First-principles data

Within rev-vdW-DF2, the reaction Rh(C2H4)2(acac)(g) + 3 Zn(C2H5)2(g) → Rh(s) + 3 Zn(g) + 19/2 C2H4(g) + 2 CO(g) + 7/2 H2(g) (acac: acetylacetonate) (remark: this method missed its lab check, putting depositions too far uphill) is found to have a ΔE_rxn (electronic) of 9.85 eV, a Δ_rG at 200 °C, p_i = 1 bar for every gas of -0.50 eV, a Δ_rG at 300 °C, p_i = 1 bar for every gas of -2.38 eV and a Δ_rG at 400 °C, p_i = 1 bar for every gas of -4.25 eV.
the gas-phase reaction GeCl4(PMe3) → GeCl4 + PMe3 was studied in a collision-limit estimate on ωB97M(2)//PBE0-D3(BJ) (remark: not checked against measurements; at the collision or kT/h limit), where its upper bound on log10(k∞/s⁻¹) at 200 °C equals 13.0.